crystal, case, method, shortest N-Ge bond length between adsorbate and surface [Å], d_min(H···Cl) for N-H···Cl hydrogen bonds donated by the adsorbate [Å], largest change in d(N–H) from the free to the adsorbed molecule [Å], largest N-N bond length change upon adsorption [Å]
N2H4 on Ge(100)-(2×1) with each dimer atom capped by a single Cl, associative (non-dissociative) adsorption at 0.78 nm⁻², r2SCAN+rVV10, 2.08, 2.33, 0.015, 0.002